Computed values

Compound	System	Theory	C-H distance in the transition state (breaking bond) [Å]	Magnitude of the transition state's imaginary frequency (rigid slab) [cm-1]	Net Bader charge on the adsorbate in the transition state [e]	Zero-point correction to the forward barrier [eV]
the reaction Ir(cod)(Cp)* → Ir(cyclo[CCHCHCHCH])(cod)* + H* on Ir(111) precovered with 1.2 (Cp) per nm²	1.61 nm² cell, cod: 1,5-cyclooctadiene	rev-vdW-DF2	1.50	767	0.01	-0.16